Calculated properties

crystal  space group  method  electron band mass [m₀]
Ca<sub>2</sub>SnBr<sub>6</sub>  P-31m, #162  r²SCAN+rVV10  1.70
AuGaBrCl<sub>3</sub>  P1, #1  r²SCAN+rVV10  0.48
fluorite ThO<sub>2</sub>  -  DFT-r2SCAN  2.00
ordered Hg<sub>0.5</sub>Cd<sub>0.5</sub>S  P2<sub>1</sub>/m, #11  r²SCAN+rVV10  0.20